Computed values

| crystal | symmetry | theory | result |
|---|---|---|---|
| Cs<sub>4</sub>GeSb<sub>2</sub>Cl<sub>12</sub> | R-3m | r2SCAN+rVV10 | Cs 5p orbital occupancy per atom 6.0; DOS-weighted average of E − E<sub>VBM</sub> over occupied Cs 5p states -8.16 eV; Ge 4s orbital occupancy per atom 1.9; DOS-weighted average of E − E<sub>VBM</sub> over occupied Ge 4s states -6.48 eV; Ge 4p orbital occupancy per atom 1.6; Sb 5s orbital occupancy per atom 1.9 |
| K<sub>4</sub>MgNp<sub>3</sub>O<sub>12</sub> | Im-3m | r2SCAN+U | O 2p orbital occupancy per atom 4.7; DOS-weighted average of E − E<sub>VBM</sub> over occupied O 2p states -1.82 eV |
| C<sub>12</sub>H<sub>26</sub>Br<sub>2</sub>N<sub>2</sub>O<sub>2</sub> | P-1 | r2SCAN+rVV10 | C 2p orbital occupancy per atom 2.9; DOS-weighted average of E − E<sub>VBM</sub> over occupied C 2p states -4.49 eV; H 1s orbital occupancy per atom 0.6; DOS-weighted average of E − E<sub>VBM</sub> over occupied H 1s states -4.96 eV; O 2p orbital occupancy per atom 4.7; DOS-weighted average of E − E<sub>VBM</sub> over occupied O 2p states -3.43 eV |
| TiTaW3 | Cm | DFT-r2SCAN | Ti 3d orbital occupancy per atom 2.9; centroid of the occupied Ti 3d PDOS (E<sub>F</sub> = 0) -1.51 eV; Ta 5d orbital occupancy per atom 4.0; centroid of the occupied Ta 5d PDOS (E<sub>F</sub> = 0) -2.24 eV; W 5d orbital occupancy per atom 5.0; centroid of the occupied W 5d PDOS (E<sub>F</sub> = 0) -2.25 eV |
| K<sub>2</sub>Li<sub>14</sub>Zr<sub>3</sub>O<sub>14</sub> | Immm | DFT-r2SCAN | K 3p orbital occupancy per atom 6.0; DOS-weighted average of E − E<sub>VBM</sub> over occupied K 3p states -12.82 eV; Zr 4d orbital occupancy per atom 1.9; DOS-weighted average of E − E<sub>VBM</sub> over occupied Zr 4d states -2.52 eV; O 2p orbital occupancy per atom 5.2; DOS-weighted average of E − E<sub>VBM</sub> over occupied O 2p states -1.43 eV |
| TiCrB<sub>2</sub> | Amm2 | DFT-r2SCAN | Ti 3d orbital occupancy per atom 2.9; centroid of the occupied Ti 3d PDOS (E<sub>F</sub> = 0) -2.63 eV; Cr 3d orbital occupancy per atom 5.2; centroid of the occupied Cr 3d PDOS (E<sub>F</sub> = 0) -2.27 eV; B 2p orbital occupancy per atom 2.6; centroid of the occupied B 2p PDOS (E<sub>F</sub> = 0) -4.46 eV |
| SmRh | Pm-3m | DFT-r2SCAN | Sm 5d orbital occupancy per atom 2.1; centroid of the occupied Sm 5d PDOS (E<sub>F</sub> = 0) -2.47 eV; Rh 4d orbital occupancy per atom 8.4; centroid of the occupied Rh 4d PDOS (E<sub>F</sub> = 0) -2.27 eV |
| Li<sub>4</sub>MnFe<sub>3</sub>(BO<sub>3</sub>)<sub>4</sub> | P1 | r2SCAN+U | O 2p orbital occupancy per atom 5.1; DOS-weighted average of E − E<sub>VBM</sub> over occupied O 2p states -4.58 eV |
| Ta<sub>2</sub>Ir<sub>2</sub>AlSb | I-42d | DFT-r2SCAN | Ta 5d orbital occupancy per atom 3.9; DOS-weighted average of E − E<sub>VBM</sub> over occupied Ta 5d states -2.37 eV; Ir 5d orbital occupancy per atom 8.0; DOS-weighted average of E − E<sub>VBM</sub> over occupied Ir 5d states -3.34 eV; Al 3p orbital occupancy per atom 2.4; DOS-weighted average of E − E<sub>VBM</sub> over occupied Al 3p states -2.51 eV |
| cubanite (CuFe<sub>2</sub>S<sub>3</sub>) | - | DFT-r2SCAN | Cu 3d orbital occupancy per atom 9.7; DOS-weighted average of E − E<sub>VBM</sub> over occupied Cu 3d states -1.92 eV; Fe 3d orbital occupancy per atom 6.3; DOS-weighted average of E − E<sub>VBM</sub> over occupied Fe 3d states -3.41 eV; S 3p orbital occupancy per atom 4.9; DOS-weighted average of E − E<sub>VBM</sub> over occupied S 3p states -3.81 eV |
| Ta<sub>5</sub>Ru<sub>6</sub>Ga | Immm | DFT-r2SCAN | Ga 4p orbital occupancy per atom 2.4; centroid of the occupied Ga 4p PDOS (E<sub>F</sub> = 0) -4.30 eV |
| Pd<sub>7</sub>Ge<sub>2</sub>Te | I4/mmm | DFT-r2SCAN | Pd 4d orbital occupancy per atom 9.3; centroid of the occupied Pd 4d PDOS (E<sub>F</sub> = 0) -3.17 eV; Ge 4s orbital occupancy per atom 1.4; centroid of the occupied Ge 4s PDOS (E<sub>F</sub> = 0) -9.67 eV; Ge 4p orbital occupancy per atom 2.7; centroid of the occupied Ge 4p PDOS (E<sub>F</sub> = 0) -4.40 eV |
| CsRh<sub>2</sub>F<sub>7</sub> | C2/c | DFT-r2SCAN | Cs 5p orbital occupancy per atom 5.9; DOS-weighted average of E − E<sub>VBM</sub> over occupied Cs 5p states -5.61 eV; Rh 4d orbital occupancy per atom 7.1; DOS-weighted average of E − E<sub>VBM</sub> over occupied Rh 4d states -2.11 eV; F 2p orbital occupancy per atom 5.6; DOS-weighted average of E − E<sub>VBM</sub> over occupied F 2p states -4.54 eV |
| GdRh4Cd | F-43m | DFT-r2SCAN | Gd 5d orbital occupancy per atom 2.3; centroid of the occupied Gd 5d PDOS (E<sub>F</sub> = 0) -2.49 eV; Gd 4f orbital occupancy per atom 7.1; centroid of the occupied Gd 4f PDOS (E<sub>F</sub> = 0) -4.66 eV; Rh 4d orbital occupancy per atom 8.3; centroid of the occupied Rh 4d PDOS (E<sub>F</sub> = 0) -2.39 eV |
| Dy<sub>4</sub>N<sub>2</sub>Te<sub>3</sub> | P2<sub>1</sub>/c | r2SCAN+rVV10 | Dy 5d orbital occupancy per atom 1.7; DOS-weighted average of E − E<sub>VBM</sub> over occupied Dy 5d states -2.46 eV; N 2p orbital occupancy per atom 4.1; DOS-weighted average of E − E<sub>VBM</sub> over occupied N 2p states -2.24 eV; Te 5s orbital occupancy per atom 1.7; DOS-weighted average of E − E<sub>VBM</sub> over occupied Te 5s states -10.45 eV |
| LaPtGa4 | Cmcm | DFT-r2SCAN | Ga 4s orbital occupancy per atom 1.1; centroid of the occupied Ga 4s PDOS (E<sub>F</sub> = 0) -6.34 eV; Ga 4p orbital occupancy per atom 1.9; centroid of the occupied Ga 4p PDOS (E<sub>F</sub> = 0) -3.42 eV |
| Au<sub>3</sub>GaBi<sub>2</sub> | Imm2 | DFT-r2SCAN | Au 5d orbital occupancy per atom 9.6; centroid of the occupied Au 5d PDOS (E<sub>F</sub> = 0) -4.84 eV; Ga 4s orbital occupancy per atom 1.5; centroid of the occupied Ga 4s PDOS (E<sub>F</sub> = 0) -6.31 eV; Ga 4p orbital occupancy per atom 2.2; centroid of the occupied Ga 4p PDOS (E<sub>F</sub> = 0) -3.96 eV |
| Na2TiO2F | C2/m | r2SCAN+U | Ti 3d orbital occupancy per atom 2.2; DOS-weighted average of E − E<sub>VBM</sub> over occupied Ti 3d states -3.27 eV; O 2p orbital occupancy per atom 5.1; DOS-weighted average of E − E<sub>VBM</sub> over occupied O 2p states -4.68 eV; F 2p orbital occupancy per atom 5.8; DOS-weighted average of E − E<sub>VBM</sub> over occupied F 2p states -6.01 eV |
| Ba<sub>5</sub>BiP<sub>2</sub> | I4/mcm | r2SCAN+rVV10 | P 3p orbital occupancy per atom 5.0; centroid of the occupied P 3p PDOS (E<sub>F</sub> = 0) -2.16 eV |
| Mg<sub>2</sub>CdSe<sub>3</sub> | Cc | r2SCAN+rVV10 | Cd 4d orbital occupancy per atom 10; DOS-weighted average of E − E<sub>VBM</sub> over occupied Cd 4d states -7.37 eV; Se 4p orbital occupancy per atom 5.3; DOS-weighted average of E − E<sub>VBM</sub> over occupied Se 4p states -1.55 eV |
| K<sub>2</sub>PtBr<sub>6</sub> | C2/m | r2SCAN+rVV10 | K 3p orbital occupancy per atom 6.0; DOS-weighted average of E − E<sub>VBM</sub> over occupied K 3p states -12.12 eV; Pt 5d orbital occupancy per atom 8.3; DOS-weighted average of E − E<sub>VBM</sub> over occupied Pt 5d states -3.30 eV; Br 4p orbital occupancy per atom 5.4; DOS-weighted average of E − E<sub>VBM</sub> over occupied Br 4p states -1.58 eV |
| Ce<sub>2</sub>Ir<sub>5</sub>B<sub>4</sub> | Fmmm | DFT-r2SCAN | Ce 5d orbital occupancy per atom 2.2; centroid of the occupied Ce 5d PDOS (E<sub>F</sub> = 0) -3.49 eV; Ce 4f orbital occupancy per atom 1.2; centroid of the occupied Ce 4f PDOS (E<sub>F</sub> = 0) -0.71 eV; Ir 5d orbital occupancy per atom 7.8; centroid of the occupied Ir 5d PDOS (E<sub>F</sub> = 0) -4.20 eV |
| B<sub>17</sub>H<sub>17</sub>S<sub>2</sub> | P-1 | r2SCAN+rVV10 | B 2p orbital occupancy per atom 2.4; DOS-weighted average of E − E<sub>VBM</sub> over occupied B 2p states -3.88 eV; H 1s orbital occupancy per atom 0.9; DOS-weighted average of E − E<sub>VBM</sub> over occupied H 1s states -3.41 eV; S 3p orbital occupancy per atom 4.0; DOS-weighted average of E − E<sub>VBM</sub> over occupied S 3p states -3.35 eV |
| Ni<sub>7</sub>Sn<sub>2</sub>GeAs<sub>2</sub> | I4/mmm | DFT-r2SCAN | As 4p orbital occupancy per atom 3.6; centroid of the occupied As 4p PDOS (E<sub>F</sub> = 0) -3.90 eV |